Simulation summary

Formula  Space group  Case  Method  Remark  Result
amorphous ternary oxide containing indium and gallium in a mole ratio of 1 to 1  -  O atom (neighbours Ga at 1.83 Å (which has 4 O), Ga at 1.90 Å (4 O), In at 2.13 Å (6 O)), melt-quench model no. 6, without defects, 1 eV smearing, energy calibration from the experimental ZnO peak position  r2SCAN with a full core hole  not checked against measurements; a learned potential made the glass  X-ray absorption cross-section σ at O K-edge peak 1 of 3 1.06 Mb; peak absorption cross section at the oxygen K edge (2nd peak out of 3) 0.99 Mb; O K-edge XANES peak cross-section (peak 3 of 3) 0.46 Mb
Ni interstitial in a-Ta2O5  -  charge state q = +2, arithmetic mean over cells  r2SCAN  a learned potential made the glass  Bader charge of Ni at the migration saddle point 1.28 e; net spin moment at the migration saddle point 2 μB; d_NN(Ni) at the migration transition state 1.89 angstrom; E_strain(TS) of the amorphous host, migration 2.09 eV
amorphous ternary oxide containing indium and zinc in a mole ratio of 1 to 2  -  O atom (bonded to 2 In and 2 Zn; 3.68 Å from the defect) at interstitial H (charge -1; as a hydroxyl; nearest metals Zn at 2.2 Å, Zn at 2.4 Å, Zn at 2.5 Å, Zn at 2.5 Å and Zn at 2.6 Å)  HSE06 on r2SCAN geometries  such values missed their lab check; a learned potential made the glass; it may ionize in a larger cell; metals trap two of the electrons, and in HSE06 such forms are almost never as stable as charge +1; includes a lasting rearrangement of the glass  ¹⁷O quadrupole coupling C_Q (eQV_zz/h) -1.86 MHz
hydroxylated (-111) face of monoclinic-phase HfO2 bearing 2.3 terminal and 2.3 bridging OH groups per square nanometer  -  surface Hf atom (bonded to 6 O, and to O of the adsorbate; 1.8 Å below the adsorbate-free surface's top heavy atom) beside intact adsorbed COS, coverage 0.76 × 10¹⁴ cm⁻²  PBEsol ΔSCF on r2SCAN+rVV10 geometries  its lab check passed, but had no case like this; at best metastable, as a reacted form is lower; less sure for a transition metal in a compound  Hf 4f7/2 BE shift from the substrate signal 0.25 eV
a-InGaZnO (In:Ga:Zn = 1:4:1)  -  Ga atom (bonded to 4 O; 3.32 Å from the defect) at an O vacancy (charge 0; the missing O was bonded to 1 In, 1 Ga and 1 Zn; nearest metals Ga at 1.5 Å, In at 1.6 Å, Zn at 2.2 Å, Ga at 3.3 Å and Ga at 3.6 Å)  r2SCAN  such values missed their lab check; a learned potential made the glass  nuclear quadrupole coupling constant C_Q of ⁷¹Ga 19.3 MHz; quadrupolar asymmetry parameter η_Q 0.05
Ni3Si  Pm-3m  migration of the He interstitial, at 1 bar He, assuming a dilute solution and no compound formation  PBEsol + harmonic transition-state theory on rescaled r2SCAN geometries and vibrations  not checked against measurements  log10 permeability in atoms/(m·s) at 100 °C -56.7; log10 permeability in atoms/(m·s) at 400 °C -23.8; log10 permeability in atoms/(m·s) at 800 °C -8.5
HfZrO4  Pc  complex of a W dopant on a Hf site and the O self-interstitial, polar orthorhombic phase, Hf and Zr in alternate (001) planes, charge -2, spin 1, about C1 symmetry, nucleus: Hf with 7 O at 2.05 to 2.24 Å, 3.5 Å from the atom with the most spin  DD-PBE0 on HSE06 geometries  -  Voronoi atomic spin population ρ 0.005 electrons
HfB2  P6/mmm  one Cl atom captured by the Hf monovacancy, Cl adjacent to 4 B and 2 Hf, including the cost of creating the Hf vacancy, relative to gas-phase Cl2 and pure hafnium  PBEsol on rescaled r2SCAN geometries  not checked against measurements  solution energy E_sol excluding zero-point energy 9.12 eV; solution energy E_sol with r²SCAN ZPE 9.15 eV
a-InGaZnO (In:Ga:Zn = 3:2:1)  -  O atom (bonded to 2 In and 1 Ga; 3.39 Å from the defect) at an O vacancy (charge 0; the missing O was bonded to 1 In and 2 Ga; nearest metals Ga at 1.5 Å, In at 1.9 Å, Ga at 2.2 Å, Ga at 3.4 Å and Ga at 3.5 Å)  LAK on r2SCAN geometries  such values missed their lab check; a learned potential made the glass  ¹⁷O quadrupole coupling C_Q (eQV_zz/h) 5.53 MHz
α-cristobalite SiO2(101) slab with 4.9 single Si–OH groups per square nanometer of surface  -  reaction O-AlH2(NEtMe2)* + NH3 → O-AlH(NH2)(NEtMe2)* + H2 (co-reactant's ligand exchange; following O-H* + AlH3(NEtMe2) → O-AlH2(NEtMe2)* + H2; the grafted Al is bonded to one O of the surface), simulation cell of area 1.63 nm²  r2SCAN+rVV10  charges from the smooth valence density  transition-state Bader charge of the reacting oxygen atom -1.52 e; transition-state Bader charge of the reacting aluminum atom 2.39 e; transition-state Bader charge of the reacting nitrogen atom -1.47 e
breakdown of CCHCHCHCO already adsorbed on rhodium (100) into CHCHCHC* and CO*  -  -  harmonic transition-state theory on optB88-vdW//rev-vdW-DF2  the same calculation in rev-vdW-DF2 missed its lab check on barriers  decadic logarithm of the forward rate coefficient in s⁻¹ at 200 °C 9.7; decadic logarithm of the forward rate coefficient in s⁻¹ at 300 °C 10.4; decadic logarithm of the forward rate coefficient in s⁻¹ at 400 °C 10.9; base-10 logarithm of the per-site reverse rate constant in s⁻¹ at 300 °C and unit coverages 2.7
cubic SrTiO3  -  Ca dopant on a Sr site, Δμ_i = 0 for all elements, relative to the elemental phases  HSE06  not checked against measurements  formation energy with the Fermi level at midgap 0.20 eV; preferred defect charge q with the electron chemical potential at mid-gap 0.00 e; defect formation energy of the +2 charge state for E_F at the valence band edge -1.12 eV; defect formation energy of the 0 charge state for E_F at the valence band edge 0.20 eV
clean rutile TiO2(110)  -  ordered monolayer of the phosphonic acid C4H11O3P (R-PO(OH)2 → RPO3H* + H*, R = butyl, H* on a surface anion), packing density 3.49 molecules/nm², 2 per supercell  r2SCAN+rVV10 on rev-vdW-DF2 geometries  this kind of calculation missed its lab check; sensitive to the slab's thickness; such changes were mostly too negative; protons moved, so the layer isn't quite the equation's product  surface-dipole contribution to the work function change on coating (vacuum-level step, no band bending) -1.45 eV
pristine Ir(111) slab  -  band of the antisymmetric deformation of CH3 bonded to C (2 modes per cell) at the reacting site before the step Et* + H* → C2H6 (earlier: C2H6 dissociates at a bond to H), simulation cell of 1.0 nm²  r2SCAN+rVV10  not checked against measurements  per-cell infrared absorption intensity for light polarized normal to the surface 2.6 km/mol
hydroxylated α-Al2O3(0001), with 15.3 bridging OH per nm²  -  reaction O-H* + GeF4 → O-GeF3* + HF (first ligand exchange), simulation cell of area 1.37 nm²  transition-state theory on HSE06-D3(BJ)//r2SCAN+rVV10  r2SCAN+rVV10 missed its lab check on barriers; the products lie above the transition state  lg k, k in s⁻¹, for barrier crossing from an intermediate at 100 °C 7.3; lg k, k in s⁻¹, for barrier crossing from an intermediate at 200 °C 8.5; lg k, k in s⁻¹, for barrier crossing from an intermediate at 300 °C 9.3; lg k, k in s⁻¹, for barrier crossing from an intermediate at 400 °C 9.9
TiN(111), with a full layer of NH in the places of the next N  -  reaction N-H* + SiH2(NEt2)2 → N-SiH2(NEt2)* + HNEt2 (first ligand exchange), 0.93 nm² cell  r2SCAN+rVV10  -  length of the newly formed Si-N bond in the product 1.76 angstrom
bare (110) surface of RuO2  -  ordered monolayer of the phosphonic acid C8H19O3P (R-PO(OH)2 → RPO3H* + H*, R = octyl, H* on a surface anion), packing density 3.4 molecules/nm², 2 per supercell  optB88-vdW on rev-vdW-DF2 geometries  not checked against measurements; r2SCAN+rVV10's magnetism here may be an artefact; without spin, though the layer may be magnetic  energy change per molecule on reaction of the gas with the uncoated surface (negative if energy is released) -4.00 eV
reaction Al(CH3CH(CH2)CH3)(iPr-amd)* → Al(iPr-amd)* + CH3CH(CH2)CH3* on Al/Cu-terminated θ-CuAl2(101)  -  iPr-amd: N,N'-diisopropylacetamidinate  harmonic transition-state theory on RPBE//rev-vdW-DF2  -  decadic logarithm of the forward rate coefficient in s⁻¹ at 200 °C 9.5; decadic logarithm of the forward rate coefficient in s⁻¹ at 300 °C 10.2; decadic logarithm of the forward rate coefficient in s⁻¹ at 400 °C 10.8; base-10 logarithm of the per-site reverse rate constant in s⁻¹ at 300 °C and unit coverages 6.2
pristine molybdenum (110) substrate  -  C atom (bonded to 3 H and C; one of 6 alike) of intact adsorbed SiH2(NHtBu)2, coverage 0.65 × 10¹⁴ cm⁻²  RPBE ΔSCF on r2SCAN+rVV10 geometries  its lab check passed, but had no case like this; at best metastable, as a reacted form is lower  C 1s core-level binding energy relative to E_F (calibrated against one experimental peak) 284.67 eV
clean (100) surface of NiO  -  etch step SF6(g) → 2 F (each on 1 Ni) + SF4 (on 1 Ni), where the SF4 is held only through its F, with no bond from its S to the surface (SF6 breaking its S-F bond), cell area 1.38 nm²  r2SCAN+rVV10  no Hubbard U  ZPE correction to the adsorption energy before reaction 0.01 eV; zero-point correction to ΔE_r, infinitely separated reactants to product -0.15 eV
Pt  Fm-3m  Ar bound to a monovacancy, Ar coordinated by 12 Pt, vacancy formation energy included, referenced to Ar gas  r2SCAN+rVV10 on rescaled r2SCAN geometries  not checked against measurements; run without spin, though r2SCAN would give the crystal moments  solution energy E_sol excluding zero-point energy 5.69 eV; solution energy E_sol with r²SCAN ZPE 5.73 eV
reactant complex of the gas-phase abstraction Ti(N(CH3)2)2Cl2 + CH3 → Ti(N(CH3)2)2Cl + CH3Cl  -  calculated as a doublet  PW6B95-D3(BJ)//ωB97X-D3(BJ)  not checked against measurements  ΔH(298 K) relative to separated reactants -7.5 kJ mol⁻¹
Al2SiO5 in non-crystalline form  -  one Ne atom, at one cell's bottleneck, in a ring of 4 Al, 2 Si and 6 O atoms, centred 1.86 Å from the nearest atom of the undisturbed glass, closest contact Ne to O 2.25 Å  r2SCAN+rVV10  a learned potential made the glass  jump distance 6.0 angstrom; maximum displacement of any glass atom between the initial and final states of the hop 0.5 angstrom; barrier height of that single hop above the higher of its two minima, at coarser numerical settings 0.21 eV; migration energy E_m for that individual jump from its deeper side, computed with coarser settings 1.21 eV
amorphous ternary oxide containing indium and gallium in a mole ratio of 3 to 1  -  O atom (bonded to 2 In and 1 Ga at 1.82 to 2.15 Å), defect-free, melt-quenched sample 7  HSE06 on r2SCAN geometries  such values missed their lab check; a learned potential made the glass; the sign means little, as η is near 1  ¹⁷O quadrupole coupling C_Q (eQV_zz/h) 3.72 MHz